{"formula": "clean tungsten (110) surface", "case": "reaction [C6H6N]* + HfCpCl3 → Cl* + [C6H6N]Hf(C5H5)Cl2* (HfCpCl3 = trichloro(cyclopentadienyl)hafnium) at a full inhibitor layer of aniline (bound by aniline → C6H6N* + ½ H2; 2.7 per nm²), cell footprint 1.48 nm²", "xc": "r2SCAN+rVV10", "remark": "not checked against measurements", "ΔE, separated reactants → adsorbed products [eV]": -0.95}
{"formula": "clean ruthenium (10-10) surface", "case": "reaction Hf(NMe2)4 → Hf(NMe2)3* + NMe2* (Hf(NMe2)4 = tetrakis(dimethylamido)hafnium), cell footprint 0.92 nm²", "xc": "rev-vdW-DF2//r2SCAN+rVV10", "remark": "not checked against measurements; its electronic state is in doubt; r2SCAN+rVV10's magnetism here may be an artefact", "energy change from isolated reactants to adsorbed products, surface annealed [eV]": -4.02}
{"formula": "bare TiN(100)", "case": "reaction Ru(tmm)(CO)3 → Ru(tmm)(CO)2* + CO* (Ru(tmm)(CO)3 = tricarbonyl(trimethylenemethane)ruthenium) at a full inhibitor layer of isopropanol (bound by iPrOH → C3H7O* + ½ H2; 5.0 per nm²), less one molecule per cell,, 1.78 nm² cell", "xc": "optB88-vdW//r2SCAN+rVV10", "remark": "not checked against measurements", "ΔE, separated reactants → adsorbed products [eV]": 0.29}
{"formula": "amorphous Al2O3 with a surface F density of 7.2 nm⁻²", "case": "reaction Ru(dmbd)(CO)3 → Ru(dmbd)(CO)2* + CO (Ru(dmbd)(CO)3 = tricarbonyl(2,3-dimethylbutadiene)ruthenium), cell footprint 1.11 nm²", "xc": "optB88-vdW//r2SCAN+rVV10", "remark": "not checked against measurements; one patch of a glass that a learned potential made; the slab has a lower form", "ΔE, separated reactants → adsorbed products [eV]": 0.03, "ΔE_rxn (separated reactants → separated products) [eV]": 0.26, "byproduct desorption energy, E_des [eV]": 0.23}
{"formula": "amorphous HfO2 with 6.7 OH per nm²", "case": "reaction [C4H9S]* + HfCp(OMe)3 → OMe* + [C4H9S]Hf(C5H5)(OMe)2 (HfCp(OMe)3 = (cyclopentadienyl)trimethoxohafnium) at a full inhibitor layer of butanethiol (bound by BuSH + OH* → C4H9S* + H2O; 3.3 per nm²), 1.19 nm² cell", "xc": "HSE06-D3(BJ)//r2SCAN+rVV10", "remark": "not checked against measurements; in the adsorbed product the ligand only bridges to the surface; one patch of a glass that a learned potential made", "ΔE, separated reactants → adsorbed products [eV]": -0.50}
{"formula": "β-Si3N4(0001) with 6.0 OH and 6.0 NH per nm², carrying the product of O-H* + Ru(EtCp)(dmpd) → O-Ru(EtCp)* + Hdmpd", "case": "reaction Ru(EtCp)* + H2 → RuH* + EtCpH, 1.50 nm² cell", "xc": "rev-vdW-DF2//r2SCAN+rVV10", "remark": "not checked against measurements; a structure isn't fully relaxed; the reference surface relaxed to a lower form; the slab has a lower form", "ΔE_rxn (separated reactants → separated products) [eV]": 3.64, "byproduct desorption energy, E_des [eV]": 3.50}
{"formula": "clean copper (110) surface", "case": "reaction Ru(tmm)(CO)3 → Ru(CO)3* + tmm* (Ru(tmm)(CO)3 = tricarbonyl(trimethylenemethane)ruthenium) at a full inhibitor layer of (dimethylamino)trimethylsilane (bound by SiMe3(NMe2) → SiC5H14N* + ½ H2; 1.9 per nm²), less one molecule per cell,, cell footprint 1.08 nm²", "xc": "r2SCAN+rVV10", "remark": "not checked against measurements", "ΔE, separated reactants → adsorbed products [eV]": -2.54}
{"formula": "a-MoO3 surface (4.1 OH nm⁻²) representing the native oxide of molybdenum", "case": "reaction [C5H4N]H* + HfCl4 → [C5H4N]HfCl3* + HCl at a full inhibitor layer of pyridine (bound by pyridine → C5H4N* + H*; 2.0 per nm²), less one molecule per cell,, cell footprint 1.46 nm²", "xc": "optB88-vdW//r2SCAN+rVV10", "remark": "not checked against measurements; a structure isn't fully relaxed; its electronic state is in doubt; one patch of a glass that a learned potential made", "ΔE_rxn (separated reactants → separated products) [eV]": 0.40}
{"formula": "(3 OH + 1 H2O) per 4 top Ga atoms on GaN(0001)", "case": "reaction O-H* + Hf(NMe2)4 → O-Hf(NMe2)3* + HNMe2 (with further changes of bonds; Hf(NMe2)4 = tetrakis(dimethylamido)hafnium), cell footprint 1.05 nm²", "xc": "rev-vdW-DF2//r2SCAN+rVV10", "remark": "not checked against measurements; other bonds change too; the polar slab has an unscreened field; the slab has a lower form", "ΔE_rxn (separated reactants → separated products) [eV]": -3.57}
{"formula": "Si(100)-(2×1), with one H on each dimer atom, carrying the product of Mo(MeCp)(CO)2(NO) → Mo(MeCp)(CO)(NO)* + CO", "case": "reaction MoH(MeCp)(CO)(NO)* + H2 → MoH2(CO)(NO)* + MeCpH, cell footprint 1.18 nm²", "xc": "rev-vdW-DF2//r2SCAN+rVV10", "remark": "not checked against measurements", "ΔE_rxn (separated reactants → separated products) [eV]": 3.11, "net reaction energy with reactants and products at infinite separation and the surface annealed [eV]": 2.27}
{"formula": "Co(0001), with a full layer of H in fcc hollows", "case": "reaction Ru(EtCp)2 → Ru(EtCp)* + EtCp* (Ru(EtCp)2 = bis(ethylcyclopentadienyl)ruthenium), 0.84 nm² cell", "xc": "optB88-vdW//r2SCAN+rVV10", "remark": "not checked against measurements", "ΔE, separated reactants → adsorbed products [eV]": 0.31}
{"formula": "amorphous Ta2O5 surface with 4.7 OH per nm², after dissociative adsorption Ru(chd)(CO)3 → Ru(chd)(CO)2* + CO", "case": "reaction Ru(chd)(CO)2* + H2 → RuH(CO)2(chd·H)* (and then RuC8H10O2 leaves to the gas), cell footprint 1.27 nm²", "xc": "HSE06-D3(BJ)//r2SCAN+rVV10", "remark": "not checked against measurements; one patch of a glass that a learned potential made; the precursor's own reaction is doubtful; the slab has a lower form", "ΔE, separated reactants → adsorbed products [eV]": -0.63, "ΔE_rxn (separated reactants → separated products) [eV]": 0.76, "byproduct desorption energy, E_des [eV]": 1.39}